InGaZnO₄ in the amorphous state, O atom (neighbours Ga at 1.79 Å (which has 3 O), Zn at 1.93 Å (4 O), Zn at 2.08 Å (3 O); 2.2 Å from the defect) at an O vacancy holding one H (charge 0; as H on metal; the missing O was bonded to 2 Ga and 2 Zn; nearest metals Zn at 1.7 Å, Zn at 2.0 Å, Ga at 2.2 Å, Ga at 2.4 Å and Zn at 3.4 Å) by HSE06 on r2SCAN geometries (remark: a learned potential made the glass; this form is never the stable one in HSE06) => atomic s spin population ρs in the PAW sphere 0.004 electrons, p spin population ρp inside the atom's PAW sphere 0.073 electrons